DFT results

HgMgS₂ (P3m1) was studied in HSE06, where its computed energy band gap equals 1.68 eV.
ScAlN₂ (P4/mmm) (under biaxial strain of +1.2% in the (100) plane) was studied in PBEsol, where its elastic strain energy equals 4.535 meV atom⁻¹ and its average in-plane normal stress (+ tensile, − compressive) equals 6.204 GPa.
Within PBE, a 2D sheet of MoReSe₄ is found to have a density of states N(E) averaged over approximately EF ± 0.2 eV of 0.475 states/eV per atom.
ScGa2AlO6 (R3) was studied in MACE-MPA-0+D3(BJ) (machine-learned potential) (remark: without LO-TO splitting), where its top zone-centre optical mode equals 677 1/cm.
Within PET-MAD-S 1.6+D3(BJ) (machine-learned potential), Sb₂Se₂Te (R3m) (under biaxial strain of -1.5% in the (0001) plane) is found to have an elastic strain energy of 2.950 meV atom⁻¹ and an average in-plane normal stress (+ tensile, − compressive) of -1.100 GPa.
Within r²SCANh, Pb₂HfTiO₆ (P4mm) (under biaxial strain of +1.6% in the (110) plane) is found to have a computed energy band gap of 3.58 eV.
Within PBEsol, Y₂PCl₂F (Pmmm) is found to have a ρ of 3.391 g/cm3, a ⟨dNN⟩ of 2.539 Å, a length of lattice vector a of 4.883 Å, a lattice parameter b of 5.467 Å, a cell length c of 5.479 Å and a mean F-site bond distance (CN = 2) of 2.442 Å.
A 2D sheet of GeBi₂STe₃ was studied in LDA (remark: doubtful), where its ionization potential equals 4.69 eV.